Computed values

An O atom (bonded to 2 In at 2.13 to 2.15 Å and 2 Hf at 2.18 to 2.25 Å; 2.3 Å from the defect's centre; 0.3 Å into the amorphous In2O3 from the interface) at an O vacancy (charge +2; 1.3 Å into the amorphous In2O3 from the interface) in a stack of HfO$_{2}$ on In$_{2}$O$_{3}$ (both amorphous) was studied in PBEsol ΔSCF on HSE06 geometries (remark: atoms' shifts narrowly missed their lab check; one small model of the interface; includes a wider rearrangement of the stack), where its O 1s CLS vs. the same atom with the defect absent equals 0.45 eV, its ΔE$_{B}$^initial(O 1s) vs. the same atom without the defect equals 0.53 eV and its core-hole screening contribution to the O 1s shift with respect to the same atom in the absence of the defect equals -0.08 eV.
Within r²SCAN+rVV10, iPrOH adsorbed on hydroxylated monoclinic HfO2(001), with 7.6 bridging OH per nm² (coverage 0.95 per nm², intact) is found to have an adsorbate net charge from Bader analysis of 0.03 e and a vacuum level shift upon adsorption of -0.68 eV.
Within G0W0@ωB97X-D3(BJ)//ωB97X-D3(BJ), gaseous Ga(acac)2 (name: bis(acetylacetonato)gallium) (remark: not checked against measurements) is found to have an ionization energy of occupied level 7, counted from the highest, degenerate levels grouped of 11.1 eV, an ionization energy of occupied level 8, counted from the highest, degenerate levels grouped of 11.3 eV, an ionization energy of occupied level 9, counted from the highest, degenerate levels grouped of 11.4 eV, an ionization energy of occupied level 10, counted from the highest, degenerate levels grouped of 11.8 eV, an ionization energy of occupied level 11, counted from the highest, degenerate levels grouped of 11.9 eV and an ionization energy of occupied level 12, counted from the highest, degenerate levels grouped of 12.4 eV.
Within transition-state theory with Eckart tunneling on PW6B95-D3(BJ)//ωB97X-D3(BJ), the gas-phase ligand exchange Ni(EtCp)2 + AlCl3 → Ni(EtCp)Cl + Al(EtCp)Cl2 (remark: not checked against measurements; overstated, as the saddle lies below the reactants) is found to have a log10 k at 100 °C (high-pressure limit, k in cm³ molecule⁻¹ s⁻¹) of -14.5, a log10 k at 200 °C (high-pressure limit, k in cm³ molecule⁻¹ s⁻¹) of -13.2, a log10 k at 300 °C (high-pressure limit, k in cm³ molecule⁻¹ s⁻¹) of -12.7 and a log10 k at 400 °C (high-pressure limit, k in cm³ molecule⁻¹ s⁻¹) of -13.0.
the elementary step SiHCl$_{3}$* → SiHCl$_{2}$* + Cl* on the Si termination of tetragonal WSi$_{2}$(112) at 12.9 nm⁻² O precoverage (periodic surface cell of 1.24 square nanometres) was studied in harmonic transition-state theory on rev-vdW-DF2 (remark: this method missed its lab check on clean surfaces' barriers; the surface itself rearranges; may include a further rebuilding of the surface; the barrier may be too low, as DFT didn't follow the whole path), where its decadic logarithm of the forward rate coefficient in s⁻¹ at 200 °C equals -2.0, its decadic logarithm of the forward rate coefficient in s⁻¹ at 300 °C equals 0.5, its decadic logarithm of the forward rate coefficient in s⁻¹ at 400 °C equals 2.2, its log10 of the reverse rate constant in s⁻¹ at 300 °C, per site at unit coverages equals -2.8 and its log10 of the reactive sticking probability at 300 °C, assuming no blocking by the layer equals -11.7.
Within LC-ωPBE-D3(BJ)/SMD//B3LYP-D4, the aqueous cleavage of the Si-O bond of Si(CH3)(OH)2-OH (a cluster model of a low-k organosilicate) by acid hydrolysis with H3O⁺ (3 further explicit waters, etchant at 1 mol/L, associative path) (remark: this method missed its lab check; the change with temperature is unreliable; probably too high, as the hydronium must stay beside the bond) is found to have a per-bond log10 TST rate (rate in s⁻¹) for 1 M etchant at T = 80 °C of -1.0 and a per-bond log10 TST rate (rate in s⁻¹) for 1 M etchant at T = 160 °C of -0.3.
Within RPBE, Re ad-cluster of 6 atoms on Co(0001) (remark: the same calculation in r2SCAN+rVV10 missed its lab check; reactions weren't searched for, so a lower one may exist) is found to have an energy difference E(surface bonds broken) − E(lowest intact form) of -0.05 eV.
A Zn atom (bonded to 4 O; 2.91 Å from the defect) at interstitial H (charge -1; as a hydroxyl; nearest metals In at 2.7 Å, In at 2.8 Å, Zn at 2.9 Å, In at 3.2 Å and In at 3.3 Å) in amorphous phase of In-Ga-Zn-O with 10:1:1 cation stoichiometry was studied in HSE06 on r²SCAN geometries (remark: such values missed their lab check; a learned potential made the glass; it may ionize in a larger cell; metals trap two of the electrons, and in HSE06 such forms are almost never as stable as charge +1), where its ⁶⁷Zn NMR quadrupolar coupling parameter C_Q equals 17.7 MHz.
Within ωB97M-V/C-PCM//B3LYP-D4, the aqueous SiH(GeH$_{3}$)(OH)-GeH$_{3}$ + NH$_{2}$O⁻ reaction (Si–Ge cleavage, SiGe cluster model) (3 additional explicit water molecules, 1 M etchant, associative pathway, not the lowest path found) (remark: this method missed its lab check; ωB97M-V's barriers for Ge and SiGe are far above those from measured etch rates) is found to have a Gibbs free energy barrier at 25 °C (largest rise from the reactants or any preceding minimum) of 51.4 kJ mol⁻¹.
Within r2SCAN meta-GGA, the Ti-N pair (Ti on Al's site and interstitial N) in RuAl (space group Pm$\bar{3}$m) (CsCl structure type, 108-site supercell model, r = 3.41 Å, 2 common host neighbors, N next to 2 Al and 4 Ru) is found to have a relaxation volume change ΔV$_{rel}$ on pairing of 0.0 Å³, a largest displacement among the host lattice atoms of 0.34 Å, a Ti Bader charge of 1.46 e, a shortest Ti-Ru interatomic distance of 2.57 Å, an off-centre shift of titanium relative to its lattice site of 0.06 Å and a N Bader charge of -1.69 e.
a near-interfacial V_O center in the SiO$_{2}$ (amorphous)/β-Ga$_{2}$O$_{3}$($\bar{2}$01) stack (d = 5.7 Å from interface 1 into a-SiO$_{2}$, local coordination 2 × Si) was studied in HSE06 hybrid DFT (remark: one site in one model; a metastable level; this method missed its lab check; includes rebonding), where its vertical level above valence band of β-Ga2O3 (charge +1 to 0) equals 3.22 eV, its Franck-Condon shift in the final state of the +1 → 0 charge transition equals 2.36 eV and its mass-weighted atomic displacement on charge capture or emission, ΔQ (+1/0) equals 3.7 amu^½ Å.
Within DD-PBE0 on HSE06 geometries, Ni$_{La}$ in hexagonal La$_{2}$O$_{3}$ (charge +1, spin 2, about Cs symmetry, nucleus: Ni with 4 O at 1.86 to 1.93 Å, part of the defect and with the most spin) (remark: a lower, rearranged state exists) is found to have a spin-up minus spin-down electron count in the atom's Voronoi cell of 2.055 electrons.
Within PBEsol on r²SCAN geometries, sodium diffusion by exchange with a vacancy in Mo$_{2}$C (space group Pbcn) (replacing molybdenum, paired with a molybdenum vacancy, axes a < c < b, rich limits from the pure elements or spontaneous vacancy formation, competing compounds not considered) (remark: the same calculation in r2SCAN missed its lab check; diffusion in real samples may be far faster) is found to have an activation energy of diffusion with equilibrium vacancies, Mo-rich of 5.69 eV and an activation energy of diffusion with equilibrium vacancies, C-rich of 5.39 eV.
gaseous Cr(CO)4(N2) (name: tetracarbonyl(dinitrogen)chromium) was studied in binary-encounter-Bethe (BEB) theory on G0W0 levels//ωB97X-D3(BJ) (remark: not checked against measurements), where its maximum total ionisation cross section by electron impact equals 19.5 Å² and its incident electron energy at maximum ionization cross section equals 94 eV.
the aqueous cleavage of the Si-Ge bond of Si(GeH3)(OH)2-GeH3 (a cluster model of SiGe) by water (4 further explicit waters, in pure water, associative path) was studied in B3LYP-D4/C-PCM (remark: this method missed its lab check; ωB97M-V's barriers for Ge and SiGe are far above those from measured etch rates), where its Gibbs free energy increase at 25 °C between the two points that define the ωB97M-V barrier equals 76.8 kJ mol⁻¹.
Ir interstitial in a-Al$_{2}$O$_{3}$ (charge: 0, configurational average over supercells) was studied in r2SCAN meta-GGA (remark: a learned potential made the glass), where its E$_{strain}$(TS) of the amorphous host, migration equals 4.13 eV.
Within ωB97M-V//ωB97X-D3(BJ) (ωB97X-V for some structures), the gas-phase formation of ReCl$_{4}$I and SiH$_{2}$ClI from ReCl$_{5}$ and SiH$_{2}$I$_{2}$ via ligand exchange is found to have an Eckart-barrier tunneling enhancement factor at the highest saddle point at 100 °C of 1, an Eckart-barrier tunneling enhancement factor at the highest saddle point at 200 °C of 1, an Eckart-barrier tunneling enhancement factor at the highest saddle point at 300 °C of 1 and an Eckart-barrier tunneling enhancement factor at the highest saddle point at 400 °C of 1.
Within r²SCAN on r²SCAN+rVV10 geometries, a freestanding rutile-type TiO$_{2}$ (P42/mnm) nanosheet with (110) faces and a thickness of 6 cation layers (2×1 cell with bare faces: 1 Ge substituted for Ti, 38 Å² cell, dopant layer = outermost cation layer) (remark: not checked against measurements) is found to have a solution energy (taking up rutile GeO2 and giving off rutile TiO2) of 0.232 eV per Ge and a ΔE$_{vac}$(doped) − ΔE$_{vac}$(undoped) with ΔE$_{vac}$ taken as dopant-side face minus far face of 0.02 eV.
The B$_{C}$-Si$_{C}$ complex in 4H-SiC (space group P6$_{3}$mc) (4H polytype, charge 0, spin 1/2, on the quasi-cubic site of C and the quasi-cubic site of C, about C1 symmetry, nucleus: Si with 4 Si at 2.16 to 2.20 Å, part of the defect, 2.95 Å from the atom with the most spin) was studied in HSE06 hybrid DFT, where its spin-up minus spin-down electron count in the atom's Voronoi cell equals 0.180 electrons, its integrated s spin density inside the atomic PAW sphere equals 0.006 electrons, its p-projected spin magnetization within the atom's PAW sphere equals 0.091 electrons and its d-orbital spin population in the atom's PAW sphere equals 0.008 electrons.
a dangling bond on a Ga atom back-bonded to two Sb and one O, near the interface between Al$_{2}$O$_{3}$ and GaSb(001) terminated by Ga (0.2 Å into the GaSb from interface 1, the upper cation-terminated (001) face of GaSb against Al2O3, total charge 0, reaction: Ga• + H2O → Ga-OH + H) was studied in LC-ωPBE (remark: one path at one site in one model; the released atom ends up bonded, not free; more than one step, with one saddle converged; not checked against measurements), where its transition-state energy, E$_{TS}$, with the bare neutral dangling bond and H$_{2}$O in the gas phase as the energy zero equals 0.53 eV.
Within all-electron r²SCAN ΔSCF on r²SCAN+rVV10 geometries, a C atom (bonded to 3 H and C) of gaseous butanal (free gas-phase molecule) is found to have a C 1s binding energy shift relative to C bonded to 4 H in gas-phase CH$_{4}$ of -0.06 eV.
the H$_{2}$O$_{2}$ + Si(OH)(GeH$_{3}$)$_{2}$(SiH$_{3}$) reaction yielding H$_{2}$O + Si(OH)(GeH$_{3}$)(SiH$_{3}$)(OGeH$_{3}$) in water (1 M in pure H2O, no dissociation, no explicit solvent waters) was studied in LC-ωPBE-D3(BJ)/SMD//B3LYP-D4 (remark: checked against only a few measurements), where its free energy of reaction ΔG$_{r}$ (T = 25 °C) equals -438.1 kJ mol⁻¹.
the gas-phase protolysis WBr4F + HF → WBr3F2 + HBr was studied in transition-state theory with Eckart tunneling on ωB97M-V//ωB97X-D3(BJ) (remark: this method missed its lab check on rates; strong spin-orbit coupling is left out), where its base-10 logarithm of the high-pressure-limit probability of reaction per collision at 100 °C equals -5.1, its base-10 logarithm of the high-pressure-limit probability of reaction per collision at 200 °C equals -4.9, its base-10 logarithm of the high-pressure-limit probability of reaction per collision at 300 °C equals -4.7 and its base-10 logarithm of the high-pressure-limit probability of reaction per collision at 400 °C equals -4.6.
the SiHCl$_{2}$–Cl bond-breaking step SiHCl$_{3}$* → SiHCl$_{2}$* + Cl* on Si-terminated CoSi$_{2}$(111) with 6.3 CH$_{2}$CHCH$_{2}$ nm⁻² preadsorbed (periodic surface cell of 1.12 square nanometres) was studied in optB88-vdW//rev-vdW-DF2 (remark: the same calculation in rev-vdW-DF2 missed its lab check on clean surfaces' barriers; the surface itself rearranges; the search may have missed a lower arrangement of the layer; the barrier may be too low, as DFT didn't follow the whole path), where its forward activation barrier from the adsorbed reactant equals 3.48 eV and its E$_{TS}$ − E(gas-phase reactant) equals 2.89 eV.
A Si atom (bonded to 1 H at 1.49 Å, 2 Si at 2.35 to 2.36 Å and 1 Ge at 2.40 Å; bonded to the added H; 1.5 Å into the Si0.75Ge0.25 from the Si0.75Ge0.25/SiO2 interface at the channel's upper face) at a Si vacancy with added H (charge 0; spin moment 1 μB; 2.7 Å into the Si0.75Ge0.25 from the Si0.75Ge0.25/SiO2 interface at the channel's upper face) in a stack of HfO$_{2}$/SiO$_{2}$ dielectric stack on the (001) surface of Si$_{0.75}$Ge$_{0.25}$ constrained in plane to the Si lattice constant was studied in PBEsol ΔSCF on HSE06 geometries (remark: atoms' shifts narrowly missed their lab check; one small model of the interface; the alloy is an ordered stand-in; the frozen core made Si's shifts 12% too large in test molecules), where its initial-state component of the Si 2p binding-energy shift, referenced to the average peak position inside the pristine Si$_{0.75}$Ge$_{0.25}$ equals -0.42 eV and its final-state shift ΔE$_{fin}$(Si 2p) relative to the defect-free Si$_{0.75}$Ge$_{0.25}$ interior mean equals 0.24 eV.
Within HSE06+D3(BJ)//r²SCAN+rVV10, Pd_4 on α-cristobalite SiO$_{2}$(101) with 4.9 F/nm² (lowest-lying isomer found, unreacted with the support) (remark: the same calculation in r2SCAN+rVV10 missed its lab check; an atom lies within the surface) is found to have an energy gain per atom on clustering of isolated adatoms (positive if clustering is favorable) of 1.12 eV.
a (0001)-cut slab of B4 (wurtzite, P63mc) GaN with 7 cationic layers and vacuum on both sides (p(2×2), +P face capped with 3 OH⁻ and −P face with 3 H⁺, 1 Y on Ga sites per 35 Å², dopants in the top cation layer of the +P face) was studied in r²SCAN+rVV10 (remark: not checked against measurements), where its mean change on doping in the bond vectors of cation layer 1, counted from the polarization's positive face equals 0.61 Å, its mean change on doping in the bond vectors of cation layer 2, counted from the polarization's positive face equals 0.12 Å, its mean change on doping in the bond vectors of cation layer 3, counted from the polarization's positive face equals 0.04 Å, its mean change on doping in the bond vectors of cation layer 4, counted from the polarization's positive face equals 0.01 Å, its mean change on doping in the bond vectors of cation layer 5, counted from the polarization's positive face equals 0.00 Å and its mean change on doping in the bond vectors of cation layer 6, counted from the polarization's positive face equals 0.00 Å.
An O vacancy with added H (charge +1; 0.1 Å into the Si from the interface; nearest its centre are Si at 0.9 Å, H at 1.0 Å and Si at 2.1 Å) in a stack of (001)Si/Si$_{4}$O$_{5}$N$_{2}$ structure was studied in PBEsol on HSE06 geometries (remark: atoms' shifts narrowly missed their lab check; one small model of the interface), where its initial-state O 1s BE with the defect minus that without it, for one atom 4.0 Å from the defect center equals 0.42 eV, its defect-induced ΔE$_{B}$(Si 2p) (initial state, one atom 4.2 Å from the defect center, lower of 2 distinct values there) equals 0.43 eV, its initial-state Si 2p BE shift due to the defect for the atom with the higher of 2 distinct values 4.2 Å from its center equals 0.50 eV, its defect-induced Si 2p core-level binding energy shift (initial-state approximation, mean of 2 atoms at 4.4 Å from the defect centre) equals 0.43 eV and its initial-state O 1s BE with the defect minus that without it, for one atom 4.5 Å from the defect center equals 0.25 eV.
Within r2SCAN meta-GGA, an O atom (bonded to 2 In and 2 Zn; 3.18 Å from the defect) at an O vacancy holding one H (charge +1; as H on metal; the missing O was bonded to 2 In and 2 Zn; nearest metals Zn at 1.7 Å, In at 2.2 Å, In at 2.5 Å, Zn at 2.7 Å and Ga at 3.2 Å) in amorphous In-Ga-Zn oxide (In:Ga:Zn = 1:1:2) (remark: such values missed their lab check; a learned potential made the glass) is found to have a NQCC C_Q for ¹⁷O of 2.09 MHz and an electric field gradient asymmetry parameter of 0.29.
crystalline silicon (Fd-3m) with 3.9×10²⁰ cm⁻³ of selenium impurities occupying 0.781% of the lattice sites (periodically doped with neutral impurities, r2SCAN cell parameters from before doping, excluding SOC) was studied in HSE06 on r²SCAN geometries (remark: not checked against measurements; its carriers are neither clearly free nor bound), where its zone-folding-corrected conduction-band group velocity relative to the undoped band's, at the Fermi level that one electron per dopant would give equals 0.95, its fraction of spectral weight remaining in the unfolded conduction band at the one-electron-per-dopant filling level equals 68 %, its relative Se weight in conduction-band states at the one-electron-per-dopant filling level equals 3.0 % and its conduction-band character from the original atom on the dopant site before substitution, at the one-electron-per-dopant Fermi level equals 0.8 %.
Within dielectric-dependent range-separated hybrid r²SCAN, an adatom of Ti on free-standing monolayer WSe2 (2H) under 4% biaxial tension (remark: depends on the cell's size; the same atoms are lower as another defect; such values missed their lab check) is found to have a (0/−1) level relative to the valence band maximum of 1.96 eV, a (0/−1) level's depth below the conduction band minimum of -0.01 eV and a charge-state transition energy E(0/-1) on the absolute vacuum scale of -3.89 eV.
Within r²SCAN+rVV10, a parallel bilayer of MgI2 midway between AbC AbC and AbC BcA stacking (sites lettered from the bottom, anions in capitals) (remark: not checked against measurements) is found to have a total energy relative to the AbC AbC-stacked bilayer of 14.23 meV per unit cell and an interlayer spacing d (between the facing atomic planes) of 3.709 Å.